DFT results

Q: What does DFT-r2SCAN give for NiTi4S8 (space group R-3m)?
A: The net moment is 0.02 μB per atom.